First-principles data

MgZrAu2 (space group P4/mmm)
functional: r²SCAN
mean Bader charge on magnesium atoms: 1.60 e
mean Bader charge on zirconium atoms: 1.56 e
mean Bader charge on gold atoms: -1.58 e

RbGaSi₃O₈ (space group P1̄, #2)
functional: r²SCAN
stiffness coefficient c11: 138 GPa
stiffness coefficient c12: 23.7 GPa
stiffness coefficient c13: 20.2 GPa
stiffness coefficient c22: 160 GPa
stiffness coefficient c23: 52.3 GPa
stiffness coefficient c33: 82.7 GPa

KCuPuSeS₂ (space group P2₁/m, #11)
functional: r2SCAN+rVV10
Drude plasma frequency: 0.87 eV
RMS Fermi velocity: 1.17 ×10⁵ m/s
product of resistivity and mean free path: 107 ×10⁻¹⁶ Ω m²
ħω_p,min: 0.08 eV
maximum plasma energy ħω_p: 1.41 eV
product of resistivity and electron mean free path along the most favourable axis: 52.7 ×10⁻¹⁶ Ω m²

Co₂Ni₉Zn (space group P4/mmm, #123)
functional: r²SCAN
net spin moment: 0.82 μB per atom

C₆H₅FN₂O (space group P2₁/c, #14)
functional: HSE
computed smallest direct gap: 3.73 eV
computed band gap with SOC: 3.73 eV

Zr₃RhPt₂ZnAl₂ (space group Amm2, #38)
functional: r²SCAN
average imaginary part of the interband relative permittivity (800–2500 nm): 28

CrGeOS (space group Imm2, #44)
functional: r2SCAN+rVV10
mean Bader charge on chromium atoms: 1.35 e
mean Bader charge on germanium atoms: 0.96 e
mean Bader charge on oxygen atoms: -1.26 e
mean Bader charge on sulfur atoms: -1.05 e

Sc2HfIr3 (space group Cmmm)
functional: r²SCAN
ε″ (interband, 0.5 eV): 33
ε″ (interband, 0.75 eV): 32
ε″ (interband, 1 eV): 26
ε″ (interband, 1.25 eV): 28
ε″ (interband, 1.5 eV): 29
ε″ (interband, 2 eV): 14

Sc₂BiO (space group P4/nmm, #129)
functional: r²SCAN
average imaginary part of the interband relative permittivity (800–2500 nm): 14

ordered Ta₀.₅Nb₀.₅Mo (space group Fm3̄m, #225)
functional: r²SCAN
elastic shear modulus: 78.7 GPa
Young's modulus E: 212 GPa
Poisson ratio: 0.35
mass per unit volume: 11.6 g/cm³
incompressibility K: 235 GPa
universal anisotropy factor A_U: 0.67

Zr₂CuN (space group Cmcm, #63)
functional: r²SCAN
mean Bader charge on zirconium atoms: 1.53 e
mean Bader charge on copper atoms: -1.08 e
mean Bader charge on nitrogen atoms: -1.98 e

C12H20N12Na2NiO18 (space group P-1)
functional: r2SCAN+rVV10
stiffness coefficient c11: 30.8 GPa
stiffness coefficient c12: 20.5 GPa
stiffness coefficient c13: 23.4 GPa
stiffness coefficient c22: 98.3 GPa
stiffness coefficient c23: 42.3 GPa
stiffness coefficient c33: 67.1 GPa

Li₃GdAt₆ (space group C2, #5)
functional: r2SCAN+rVV10
formation energy from the elements: -1.21 eV per atom

GdCo₁₂B₆ (space group R3̄m, #166)
functional: r²SCAN
N_5d(E_F) of Gd in states/(eV·Gd atom): 0.26
N_4f(E_F) of Gd in states/(eV·Gd atom): 0.026
N_3d(E_F) of Co in states/(eV·Co atom): 0.73
N_2p(E_F) of B in states/(eV·B atom): 0.16

Y₂Pt₂Cu (space group Immm, #71)
functional: r²SCAN
stiffness coefficient c44: 20.3 GPa
stiffness coefficient c55: 19.2 GPa
stiffness coefficient c66: 60.3 GPa

Ba₂Zn₃Ga₄Sn (space group P4̄m2, #115)
functional: r²SCAN
real permittivity ε′ at 633 nm: 2.6
imaginary relative permittivity (2nk) at 633 nm: 23